Within one-shot HSE06 on r²SCAN+rVV10 orbitals and geometries, an unsupported 8-cation-layer Hf0.5Zr0.5O2 (101) slab cleaved from the monoclinic P21/c phase (Hf and Zr in alternate planes, with 3 H2O taken up on each face per 41 Å² cell) (remark: the same calculation in r2SCAN+rVV10 missed its lab check) is found to have an E_surf (mean of both faces, relative to the crystal and free H2O at 0 K) of 0.05 J/m2 and a binding energy per adsorbed H2O relative to the pristine film (negative for favorable binding) of -1.353 eV.
Within GGA-PBEsol, Mn at the coincidence boundary between Mo (110) and hexagonal wurtzite AlN (000-1) terminated by N (one solute atom per 0.84 nm², matched at 6:5 surface cells, rotated by 19.5°, AlN strained by 1.4% and -0.6%) (remark: the same calculation in r2SCAN missed its lab check; an idealized interface, with no sites tried inside the AlN) is found to have a ΔW_sep per solute atom (Rice-Wang), solute on the Mo fracture surface, negative for embrittlement of 0.12 eV.
Within HSE06 ΔSCF on r²SCAN geometries, an O atom (neighbours Ga at 2.08 Å (which has 4 O), In at 2.09 Å (5 O), In at 2.14 Å (5 O), In at 2.50 Å (6 O); 2.47 Å from the defect) at an O vacancy (charge +2; the missing O was bonded to 1 In, 1 Ga and 1 Zn; nearest metals Ga at 2.2 Å, In at 2.5 Å, Zn at 2.6 Å, In at 3.1 Å and Ga at 3.5 Å) in amorphous In-Ga-Zn oxide (In:Ga:Zn = 3:2:1) (remark: not checked against measurements; a learned potential made the glass; without the cell's charged background, about 0.2 eV higher per unit of positive charge) is found to have an O 1s BE shift vs. mean O BE of the defect-free film of 0.77 eV.
N_As at the As core of the 90° Shockley partial dislocation in BAs (boron arsenide) (space group F-43m, No. 216) (Burgers vector 1/6⟨112⟩, line along ⟨110⟩, glide plane (111), core structure: glide set, with the double-period reconstruction, one defect per 13.5 Å of line) was studied in HSE06 on r²SCAN geometries (remark: the same calculation in r2SCAN missed its lab check in Si; includes the potential of a charged line, which depends on the cell), where its binding energy of the defect to the dislocation, positive for attraction, Fermi level 46% of the way from VBM to CBM, charge state -2 at the core vs 0 in the bulk equals 2.64 eV.